Simulation summary

With Meep, on r2SCAN, we obtain for IrOsSrSi2 [No. 119] an image contrast of the mask's dense lines of 97.2 % and a reticle-induced offset in best focus between two pitches of 5.3 nm.

Calculations on Sn2GaNb5 [No. 140] with Meep, on r2SCAN yield an image contrast of the mask's dense lines of 96.1 % and a reticle-induced offset in best focus between two pitches of 5.3 nm.

Calculations on Os3ReBaSi4 [No. 6] with Meep, on r2SCAN yield an image contrast of the mask's dense lines of 96.7 % and a reticle-induced offset in best focus between two pitches of 6.0 nm.

With Meep, on r2SCAN, we obtain for Ir2YGe2 [No. 129] an image contrast of the mask's dense lines of 97.9 % and a reticle-induced offset in best focus between two pitches of 5.6 nm.

Calculations on AgTa2B3 [No. 59] with Meep, on r2SCAN+rVV10 yield an image contrast of the mask's dense lines of 96.5 % and a reticle-induced offset in best focus between two pitches of 5.8 nm.

Calculations on CuTaSi [No. 139] with Meep, on r2SCAN yield an image contrast of the mask's dense lines of 95.3 % and a reticle-induced offset in best focus between two pitches of 5.6 nm.

With Meep, on r2SCAN, we obtain for BiLa9P6S2 [No. 148] an image contrast of the mask's dense lines of 96.5 % and a reticle-induced offset in best focus between two pitches of 5.6 nm.

With Meep, on r2SCAN+rVV10, we obtain for In6ZnHg2P5S4 [No. 119] an image contrast of the mask's dense lines of 94.3 % and a reticle-induced offset in best focus between two pitches of 7.5 nm.

Calculations on Bi5InCd2 [No. 8] with Meep, on r2SCAN+rVV10 yield an image contrast of the mask's dense lines of 94.0 % and a reticle-induced offset in best focus between two pitches of 18.7 nm.

With Meep, on r2SCAN, we obtain for FeW4B4 [No. 71] an image contrast of the mask's dense lines of 94.9 % and a reticle-induced offset in best focus between two pitches of 5.8 nm.

With Meep, on r2SCAN, we obtain for InIr6HfB [No. 216] an image contrast of the mask's dense lines of 95.6 % and a reticle-induced offset in best focus between two pitches of 5.5 nm.

Calculations on A15 Ta3Ge with Meep, on r2SCAN yield an image contrast of the mask's dense lines of 93.7 % and a reticle-induced offset in best focus between two pitches of 6.4 nm.